DFT results

At the optB88-vdW//r2SCAN+rVV10 level, HfCl4 adsorbed on a full inhibitor layer of hexafluoroacetylacetone (enol) (bound by Hhfac → C5HO2F6* + ½ H2; 2.5 per nm²), less one molecule per cell, on bare (0001) face of ruthenium (1.57 nm² periodic slab model) (remark: not checked against measurements) shows a molecular adsorption energy (negative if bound) of -2.39 eV.

According to r2SCAN+rVV10, (benzene)(1,3-cyclohexadiene)ruthenium adsorbed on a full inhibitor layer of butanethiol (bound by BuSH → C4H9S* + ½ H2; 5.6 per nm²), less one molecule per cell, on bare (100) face of TiN (1.78 nm² periodic slab model) (remark: not checked against measurements; the reference layer relaxed to a lower form) has a molecular adsorption energy (negative if bound) of -0.62 eV.

According to r2SCAN+rVV10, H2 adsorbed on a full inhibitor layer of hexafluoroacetylacetone (enol) (bound by Hhfac + NH2* → C5HO2F6* + NH3; 1.7 per nm²) on amorphous Si3N4 with 4.3 NH2 and 4.3 NH per nm² (1.16 nm² cell) (remark: this method missed its lab check on layers' densities and losses; one patch of a glass that a learned potential made; the slab has a lower form) has a molecular adsorption energy (negative if bound) of -0.06 eV.

At the rev-vdW-DF2//r2SCAN+rVV10 level, tetrakis(dimethylamido)hafnium adsorbed on a full inhibitor layer of 1,2-ethanedithiol (bound by ethanedithiol → C2H4* + 2 S* + H2; 2.0 per nm²) on bare (110) face of tungsten (1.48 nm² periodic slab model) (remark: not checked against measurements; the inhibitors move aside, over an unknown barrier) shows a molecular adsorption energy (negative if bound) of -0.85 eV.